First-principles data

## TmScRh2Te2 (I-42d)
r2SCAN+rVV10 results
remark: 4f moments left out
net magnetic moment μ: 0.00 μB/atom

## CaZr3S6 (C2/m)
r2SCAN+rVV10 results
shear modulus G: 37 GPa
E: 91 GPa

## CdTe2 (P-421m)
r2SCAN+rVV10 results
B0: 24 GPa

## Mg2Sb2Te5 (P-3m1), (0001) slab
r2SCAN meta-GGA results
ionization potential (IP): 4.97 eV

## ZnMnS2 (P-4m2)
HSE06 hybrid DFT results
net magnetic moment μ: 0.00 μB/atom

## BaZn2As2 (Pnma), (201) slab
r2SCAN+rVV10 results
surface energy per unit area: 0.81 J m⁻²

## half-Heusler HfIrSb (F-43m), (110) surface
r2SCAN meta-GGA results
ionization potential (IP): 4.13 eV

## Sc4Ir8Al3Si (Pm-3m)
r2SCAN meta-GGA results
shear modulus G: 47 GPa
E: 131 GPa